Computed values

r²SCAN+U+rVV10 gives MoBr₂F₂ (space group No. 64) a maximum magnetic moment on an individual atom of 1.31 μ_B, a spontaneous magnetization of 0.00 T and a min(E_non-FM) − EFM of -8 meV per magnetic atom.